Computed values

With HSE06 on r2SCAN geometries, we obtain for an O atom (bonded to 2 In and 1 Ga at 1.87 to 2.08 Å) in amorphous oxide with a metal composition of In:Ga:Zn = 1:4:1 (no defects, quench #2) (remark: such values missed their lab check; a learned potential made the glass) a ¹⁷O NMR quadrupolar coupling parameter C_Q of 4.74 MHz.
Calculations on the reaction SiFCH3* → SiCH3* + F* on Si-terminated TaSi2(10-12) with rev-vdW-DF2 (remark: not checked against measurements) yield a reaction energy with each species adsorbed separately of -0.34 eV.
With binary-encounter-Bethe (BEB) theory on Hartree-Fock orbitals with an ωB97M-V threshold, we obtain for gaseous LuO (name: lutetium monoxide) (remark: not checked against measurements; Hartree-Fock's electronic state may differ from DFT's) a maximum total ionisation cross section by electron impact of 6.55 Å² and an electron energy at the peak of the ionisation cross section of 74 eV.
With r2SCAN+rVV10, we obtain for TiCl4 adsorbed on a full inhibitor layer of butanethiol (bound by BuSH → C4H9S* + ½ H2; 5.7 per nm²), less one molecule per cell, on clean ruthenium (0001) surface (1.57 nm² of surface per supercell) (remark: it binds more strongly between the inhibitors; the adsorbed precursor is ionized, so this holds only at about one per cell) a shortest distance from the molecule's Cl to an inhibitor's H of 2.67 Å, a z(Ti, precursor) − z(top heavy atom, undisturbed layer) of 0.6 Å and an adsorbate net charge from Bader analysis of -0.54 e.
With transition-state theory on r2SCAN+rVV10, we obtain for a single adatom of Au on a one-layer-thick MoS2 sheet (remark: this method missed its lab check on barriers; the prefactor is assumed, and may be tenfold off) an adatom hop rate per path along the easy diffusion direction at 25 °C of 3e+11 s⁻¹.
With PBEsol, we obtain for Fe at the Si position in nickel monosilicide (No. 62) (remark: not checked against measurements) a formation energy above that of the most favorable Fe site, at the Ni-rich extreme where the formation energy of a native defect falls to zero of 0.63 eV, a formation energy above that of the most favorable Fe site, at the Si-rich extreme where the formation energy of a native defect falls to zero of 4.75 eV and a ΔEf relative to the most stable Fe site (midpoint chemical potentials) of 2.69 eV.
With r2SCAN, we obtain for a substitutional Nb impurity in germanium (remark: this charge state isn't settled) a Q_Bader(Nb), q = -2 of 0.88 e.
With B3LYP-D4/C-PCM, we obtain for the fourth transition state in the aqueous oxidation of the Ge-Sn bond of GeF3-SnH3 (a cluster model of GeSn) by H2O2 (3 further explicit waters, etchant at 1 mol/L, multistep oxidation; at this point: Sn-O forms and Sn-O breaks) an internuclear distance of the scissile Ge–Sn bond to the leaving group of 6.126 Å and an imaginary frequency (absolute value) of 42 cm^-1.
Calculations on a free-standing (100) nanofilm (thickness 1.3 nm) of titanium monosilicide (No. 62) (16 atomic layers thick, Ti surface and Si subsurface layers 0.86 Å apart on each side before relaxation, [010] transport at 300 K, resolved by projection onto atom-centered spheres) with r2SCAN (remark: very sensitive to the Fermi level) yield a proportion of the total ballistic conductance G_bal in atomic plane 1 from the top (a plane of titanium) of 16.9 %, a proportion of the total ballistic conductance G_bal in atomic plane 2 from the top (a plane of silicon) of 0.8 %, a proportion of the total ballistic conductance G_bal in atomic plane 3 from the top (a plane of silicon) of 0.8 %, a proportion of the total ballistic conductance G_bal in atomic plane 4 from the top (a plane of titanium) of 10.7 %, a proportion of the total ballistic conductance G_bal in atomic plane 5 from the top (a plane of titanium) of 9.4 % and a proportion of the total ballistic conductance G_bal in atomic plane 6 from the top (a plane of silicon) of 0.5 %.
With r2SCAN-D4//PBE0-D3(BJ), we obtain for the gas-phase reaction PtCl3 → PtCl2 + Cl (remark: not checked against measurements; spin-orbit coupling is treated only roughly) a BDE_298 of 197.8 kJ/mol.
With DD-PBE0 on HSE06 geometries, we obtain for an O interstitial adjacent to an O interstitial in monoclinic gallia (charge -1, spin 1/2, about Ci symmetry, nucleus: Ga with 5 O at 1.84 to 1.98 Å, 1.97 Å from the atom with the most spin, mean of 2 alike) (remark: this charge is never the stable one; the sign means little, as η is near 1) a ⁶⁹Ga quadrupole coupling constant of 22.9 MHz.
With PBEsol + Landauer transport, we obtain for a layer of nitrogen (7.1 atoms/nm²) sandwiched between two (110) surfaces of C11b-type MoSi2 (sequence from the lowest layer up, close-packed atomic rows parallel to each other) (remark: the same calculation in r2SCAN missed its lab check on sharp joins of pure metals; an idealized interface; sensitive to the cell, as the crystal has few channels) an ASR (area-specific resistance) of 14.6 fΩ m², a mean electron reflectivity of 63.9 % and a Landauer–Büttiker conductance per unit area of 0.04367 ×10¹⁵ S/m².
With ωB97X-D3(BJ), we obtain for gaseous MoOF3⁻ (triplet, anion of: trifluorooxomolybdenum) a ZPE of 0.224 eV, a lowest harmonic frequency of 79 cm^-1 and a highest harmonic frequency ω_max of 1002 cm^-1.
With r2SCAN+rVV10, we obtain for the reaction C2H5* → H* + C2H4(g) (β-hydride elimination; the group's β H atom goes to a surface Ga atom that is bonded to its site) at the two atoms of one dimer (As-C2H5 and bare As) on β2 phase of the otherwise clean GaAs(001)-(2×4) surface (first-layer dimer, supercell area 2.55 nm²) (remark: not checked against measurements; the saddle covers only part of the step) an activation energy of 1.62 eV and a reverse barrier height with respect to an intermediate of 0.46 eV.
Calculations on gaseous SrCp2 (name: bis(cyclopentadienyl)strontium) with ωB97M-V//ωB97X-D3(BJ) (remark: not checked against measurements) yield a VIE of 8.02 eV, an adiabatic ionisation energy of 7.49 eV, an electron affinity (adiabatic) of 0.18 eV and a first VDE of the corresponding monoanion of 0.30 eV.
Calculations on a free-standing (100) nanofilm (thickness 1.1 nm) of molybdenum (No. 229) (7-atomic-layer slab, ordered N adsorption on the top side at a coverage of 10.1 × 10¹⁴ atoms/cm²) with r2SCAN (remark: this method missed its lab check on elements' work functions; magnetic here, unlike the bulk, perhaps spuriously) yield a work function Φ averaged over both faces of 3.69 eV.
Calculations on the gas-phase dissociation 4-MeC6H4NH2⁺ → C7H8N (SMILES Cc1ccc([NH])cc1) + H⁺ (parent molecule: 4-methylaniline) with ωB97M-V//ωB97X-D3(BJ) (remark: not checked against measurements) yield a dissociation energy (T = 0 K) of 9.99 eV.
With PBE0-D3(BJ), we obtain for the gas-phase reaction AsH2(tBu) + NH3 → AsH2(NH2) + isobutane (remark: not checked against measurements) a reaction enthalpy at 298 K of 15.8 kJ/mol and a ΔS(298 K, 1 bar) for the reaction of 18 J/(mol K).
With scalar-relativistic CCSD(T), we obtain for an isolated pair of neutral P and Pt atoms (lowest electronic state found, relative to the separate atoms) (remark: not checked against measurements; lacks spin-orbit coupling, which matters here) an interaction energy at a separation of 1 Å of 124.7 eV, an interaction energy at a separation of 1.1 Å of 76.06 eV, an interaction energy at a separation of 1.2 Å of 45.73 eV, an interaction energy at a separation of 1.3 Å of 26.58 eV, an interaction energy at a separation of 1.4 Å of 14.47 eV and an interaction energy at a separation of 1.5 Å of 6.768 eV.
With PBE0-D3(BJ)//ωB97X-D3(BJ), we obtain for the reactant complex of the gas-phase oxygen transfer MoO3 + CO → MoO2 + CO2 (in the singlet electronic state) (remark: not checked against measurements) a 298 K enthalpy referenced to the isolated reactants of -128.2 kJ/mol.
Calculations on N in an interstitial position in monoclinic zirconium oxide with r2SCAN (remark: the guest may have taken a host atom's site) yield a Q_Bader(N), q = -3 of -1.60 e.
Calculations on the reaction dmap* → CH3N(CH3)CHCH(CH3)O* + H* on Si-terminated NiSi2(111) (dmap: 1-dimethylamino-2-propoxide) with rev-vdW-DF2 (remark: the barrier may be too low, as DFT didn't follow the whole path) yield a C-H bond length in the transition state (breaking bond) of 2.03 Å, a magnitude of the imaginary frequency at the transition state in the rigid-slab approximation of 48 cm^-1, a q_ads(TS), net Bader charge of -0.87 e and a zero-point energy contribution to the forward activation barrier of -0.19 eV.
With r2SCAN, we obtain for an O atom (bonded to 2 In, 1 Ga and 1 Zn; 3.34 Å from the defect) at interstitial H (charge -1; as a hydroxyl; nearest metals Zn at 2.3 Å, In at 2.5 Å, In at 2.6 Å, In at 2.6 Å and In at 2.8 Å) in amorphous oxide with a metal composition of In:Ga:Zn = 4:1:1 (remark: not checked against measurements; a learned potential made the glass; it may ionize in a larger cell; metals trap two of the electrons, and in HSE06 such forms are almost never as stable as charge +1; without the cell's charged background, about 0.2 eV higher per unit of positive charge; with the core hole its sign may differ) an O 1s BE shift (initial state only) vs. mean O BE of the defect-free film of 0.09 eV and an initial-state ΔBE(O 1s) vs. the same atom without the defect of 0.02 eV.
With HSE06 on r2SCAN+rVV10 geometries, we obtain for zinc blende Al0.67Sc0.33N with Hf on 18.8% of the cation sites and compensating vacancies on 6.25% of the cation sites (stress-free, one quasi-random Al20Sc16Hf9N48 cell) (remark: this method missed its lab check) a calculated E_gap (counting any defect levels) of 2.39 eV.